First-principles data

Compound, Space group, System, Functional, Result
Pt3Se4Te2, "Cm, #8", at 6 GPa, r2SCAN+D3(BJ), maximum first-shell bond length around platinum 2.621 angstrom; ΔV/V -8.563 %
Co2InAg3Cu4, "Amm2, #38", -, HISS, net magnetic moment μ 0.37 μB/atom